Calculated properties

Calculations on PtCo4In in P-6m2 with MACE-MPA-0 (machine-learned potential) yield a lowest optical phonon frequency at Γ (imaginary shown as negative) of -72.83 cm-1.
With PET-OMat-S (machine-learned potential), we obtain for BaWP3 in C2/m a lowest optical phonon frequency at Γ (imaginary shown as negative) of -43.20 cm-1.
With MACE-MPA-0 (machine-learned potential), we obtain for Ni6ZnPb in #187 a lowest optical phonon frequency at Γ (imaginary shown as negative) of 78.19 cm-1.
Calculations on La2Ru4GeSb3 in #115 with GGA-PBEsol yield a lowest optical phonon frequency at Γ (imaginary shown as negative) of 52.30 cm-1.